We ran PET-OMat-S (machine-learned potential) on a Nb-on-Hf substitution (Nb_Hf) (site 1 of 3) in Hf3VS8 (P2/m) (1/6 substitution) (remark: doubtful: it includes the strain energy of another functional's geometry) and found that its substitution energy E_sub is 1.96 eV.

We ran HSE06 on the (10-10) surface of Ti3Ru2Sn3 (P-62m) (18.8 Å film) (remark: doubtful: it includes the strain energy of another functional's geometry) and found that its surface energy is 1.82 J/m2.

We ran PBEsol on the (110) surface of Y2NiZn (P4/mmm) (4.8 Å thick film) and found that its work function φ is 3.21 eV.

When the (100) surface of Bi2S2Se (Immm) (12.2 Å film) is calculated with HSE06, the mean nearest-neighbour (NN) spacing is 2.571 angstrom, the separation of the film's two opposite outermost atomic planes is 10.75 angstrom and the shortest interatomic contact is 2.495 angstrom.

We ran PBEsol on CaYLuO4 (Cmc21) and found that its calculated energy gap is 2.94 eV.

When a B-on-C substitution (BC) (site 2 of 3) in Ta4TiC5 (R-3m) (1/20 substitution) is calculated with HSE12s, the D(E) averaged from about 0.4 eV below to about 0.4 eV above EF is 0.256 states/eV per atom.

We ran r²SCAN+SOC on the (11-20) surface of Au2SnBi (P-6m2) (8.9 Å thick film) and found that its D(E) averaged from about 0.2 eV below to about 0.2 eV above EF is 0.467 states/eV per atom.

When SrCaMg4O6 (C2/m) is calculated with r²SCAN, the ΘD (elastic) is 647.2 K.

When CaYIr2Ga (Imm2) is calculated with HSE06, the calculated energy gap is 0.00 eV.

We ran PBEsol on the (10-10) surface of HfAuAl (P-62m) (11.7 Å thick film) and found that its calculated energy gap is 0.00 eV.

When a Mn-on-Co substitution (MnCo) in CoPdP (P4/nmm) (1/8 substitution) is calculated with r²SCAN+rVV10, the substitution energy E_sub is 0.46 eV.

We ran PBEsol on K2Na2CuPdS4 (Cm) and found that its average volume per atom is 21.8 Å3/atom.

We ran r²SCAN on the (100) surface of La2NiGaSi2 (Imm2) (8.3 Å film) and found that its work function φ is 3.24 eV.

We ran PBEsol on Co substituting for Pt in Pt4Cu3Al (C2/m) (1 in 16) and found that its substitution energy E_sub is 1.21 eV.

We ran OFR2 on a neutral Ti-on-Zr antisite defect (TiZr) (site 2 of 2) in HfZr2Ti2N5 (I4mm) (50 atoms per supercell) and found that its D(E) averaged from about 0.4 eV below to about 0.4 eV above EF is 0.410 states/eV per atom.

We ran r²SCAN on H substituting for O in Li2O (Fm-3m) (1 in 16) (remark: doubtful) and found that its per-atom volume change ΔV/V0 is 2.219 %.